{"compound": "Ag2BInS4", "space_group": "I-4, No. 82", "system": "(001) biaxial strain, ε = +2%", "method": "GW (G0W0 from HSE06)", "theoretical band gap E_g [eV]": 2.48}